crystal, symmetry, functional, result
MgVF6, P-1, r2SCAN+U, "band gap pressure coefficient 13.3 meV/GPa; calculated bandgap volume deformation potential αV -0.24 eV; calculated dE_g^dir/d ln V 0.30 eV; volume dependence of the magnetic moment, ∂ln m/∂ln V 0.00; K 17.7 GPa"
La2FeZnN, P4/mmm, DFT (r2SCAN), unscreened Drude plasma energy 2.90 eV; smallest principal Drude plasma energy ħω_p 2.84 eV; ħω of the lowest plasmon 12.19 eV; quasi-static Q_LSPR (−ε1/ε2) at 633 nm 0.29; solar absorptance αs (opaque) 41 %; luminous transmittance of a 10 nm thick film 30 %